Computed values

As measured, CaF2 (Fm-3m) has a surface energy of 0.45 J/m² (298 K). Calculations on the (311) surface of CaF2 (space group Fm-3m) (6.5 Å film) with vdW-DF3-opt2 (remark: doubtful: it includes the strain energy of another functional's geometry) yield a surface energy of 1.0 J/m2.
With r2SCAN+D3(BJ), we obtain for a neutral gallium monovacancy (V_Ga) (site 2 of 6) in Ga8N7P (space group Cm) (vs. pure elements, 32 atoms/cell) a formation energy of 4.2 eV.